DFT results

According to r2SCAN, with independent particles, K2 Ni5 Si4 (space group #12) has an extinction coefficient k of the film at 365 nm of 1.76 and a 365 nm refractive index (RI) of the film of 1.76.
According to r2SCAN, with independent particles, Fe16 Hf6 Si7 (space group #225) has an extinction coefficient k of the film at 365 nm of 2.65 and a 365 nm refractive index (RI) of the film of 2.38.
At the r2SCAN with the gap of HSE06, with independent particles level, trirutile-type NiTa₂O₆ shows an extinction coefficient k of the film at 365 nm of 0.00 and a 365 nm refractive index (RI) of the film of 2.34.
At the r2SCAN+rVV10, with independent particles level, 1T-CoTe₂ shows an extinction coefficient k of the film at 365 nm of 2.14 and a 365 nm refractive index (RI) of the film of 2.42.
At the r2SCAN, with independent particles level, Co4 Cu1 Ti3 (space group #166) shows an extinction coefficient k of the film at 365 nm of 3.69 and a 365 nm refractive index (RI) of the film of 3.27.
At the r2SCAN, with independent particles level, Mn1 Ni5 (space group #65) shows an extinction coefficient k of the film at 365 nm of 3.21 and a 365 nm refractive index (RI) of the film of 1.86.
At the r2SCAN+rVV10, with independent particles level, Pr4 Pt3 Te1 (space group #194) shows an extinction coefficient k of the film at 365 nm of 2.51 and a 365 nm refractive index (RI) of the film of 3.22.
According to r2SCAN+rVV10, with independent particles, Bi1 La2 Te1 (space group #141) has an extinction coefficient k of the film at 365 nm of 1.55 and a 365 nm refractive index (RI) of the film of 2.84.
According to r2SCAN, with independent particles, Pd2 Sn1 Sr2 (space group #43) has an extinction coefficient k of the film at 365 nm of 1.97 and a 365 nm refractive index (RI) of the film of 1.61.
According to r2SCAN+rVV10, with independent particles, MnTa3S6 (space group P6322) has an extinction coefficient k of the film at 365 nm of 1.26 and a 365 nm refractive index (RI) of the film of 3.08.
According to r2SCAN, with independent particles, FeCo5Al4 (space group P4/mmm) has an extinction coefficient k of the film at 365 nm of 2.24 and a 365 nm refractive index (RI) of the film of 2.08.
According to r2SCAN, with independent particles, B6 Ca1 W2 (space group #71) has an extinction coefficient k of the film at 365 nm of 1.80 and a 365 nm refractive index (RI) of the film of 2.69.
According to r2SCAN, with independent particles, WC-type HfS has an extinction coefficient k of the film at 365 nm of 2.35 and a 365 nm refractive index (RI) of the film of 2.75.
According to r2SCAN, with independent particles, La1 Mn2 Si2 (space group #139) has an extinction coefficient k of the film at 365 nm of 2.32 and a 365 nm refractive index (RI) of the film of 2.53.
At the r2SCAN+U, with independent particles level, Bi2 Fe1 O6 (space group #150) shows an extinction coefficient k of the film at 365 nm of 1.05 and a 365 nm refractive index (RI) of the film of 2.27.
At the r2SCAN, with independent particles level, Ge1 Nb1 Sc1 (space group #129) shows an extinction coefficient k of the film at 365 nm of 3.04 and a 365 nm refractive index (RI) of the film of 2.37.